{"formula": "freestanding (010)-oriented antipolar Pbca Hf0.5Zr0.5O2 thin film with a thickness of 6 cation layers", "case": "indexed with a = 10.0 Å, b = 5.2 Å, c = 5.1 Å, alternating Hf/Zr planes, +3% in-plane biaxial strain, unpassivated", "xc": "one-shot HSE06 on r²SCAN+rVV10 orbitals and geometries", "remark": "not checked against measurements; it may have no barrier to the lower form; only metastable; the k-mesh can miss a band edge", "bulk-based electron affinity of the surface with the higher vacuum level [eV]": 4.05, "depth of the bulk conduction band minimum below vacuum on the lower-vacuum-level side [eV]": 3.64}
{"formula": "a free-standing (100) film of 6 cation layers cut from polar orthorhombic (Pca21) HfO2", "case": "polar axis c, with 2 × (O replaced by 2 F) on each face per 25 Å² cell", "xc": "HSE06 on r²SCAN+rVV10 geometries", "remark": "not checked against measurements; the k-mesh can miss a band edge", "electron affinity (EA) based on the bulk conduction band edge, averaged over the top and bottom surfaces [eV]": 4.19}
{"formula": "free-standing ZrO2 slab (parent phase: polar orthorhombic Pca21, orientation: (110), cation layers: 8)", "case": "c-axis polarization, substitution of 2 F for one O on both sides of the slab (1 per side, cell area 37 Å²)", "xc": "r²SCAN+rVV10", "remark": "not checked against measurements; the k-mesh can miss a band edge", "electron affinity (EA) based on the bulk conduction band edge, averaged over the top and bottom surfaces [eV]": 3.83}